Calculated properties

With BLYP, we obtain for CaSc<sub>2</sub>Zn<sub>9</sub>(100) (space group C2/m, no. 12) (12.8 Å thick) a work function φ of 2.94 eV.
Calculations on the (110) surface of HfCrFeAl (space group F-43m) (4.3 Å film) with DFT (r2SCAN) (remark: doubtful) yield a work function φ of 4.01 eV.
With v2-sregTM, we obtain for Ca<sub>2</sub>AgIn(110) (space group Fm-3m, no. 225) (5.3 Å thick) a work function φ of 3.13 eV.
With DFT (r2SCAN), we obtain for the (100) surface of MnAl (space group Pmma) (8.5 Å film) (remark: doubtful) a work function φ of 4.63 eV.
With hybrid DFT (HSE06), we obtain for the (100) surface of NbMoN (space group P4/nmm) (9.2 Å film) a work function φ of 3.67 eV.
With DFT (r2SCAN), we obtain for Ca<sub>3</sub>Pt<sub>2</sub>Au(100) (space group Cmmm, no. 65) (9.8 Å thick) a work function φ of 2.74 eV.
With DFT (PBEsol), we obtain for MgBi<sub>2</sub>(001) (space group C2/m, no. 12) (8.6 Å thick) a work function φ of 4.17 eV.
With r²SCAN+SOC, we obtain for the (010) surface of YRhGa (space group Pnma) (6.4 Å film) a work function φ of 3.53 eV.
With DFT (PBEsol), we obtain for YScPt<sub>2</sub>(110) (space group Fm-3m, no. 225) (4.8 Å thick) a work function φ of 3.16 eV.
With r²SCAN+SOC, we obtain for Mg<sub>2</sub>Rh<sub>3</sub>Si(010) (space group Cmmm, no. 65) (6.3 Å thick) a work function φ of 4.47 eV.
Calculations on the (0001) surface of Ti3Nb2Al2 (space group R-3m) (13.3 Å film) with GAM yield a work function φ of 3.05 eV.
With r²SCAN+SOC, we obtain for the (100) surface of ScZr2Au6 (space group C2/m) (8.6 Å film) a work function φ of 3.79 eV.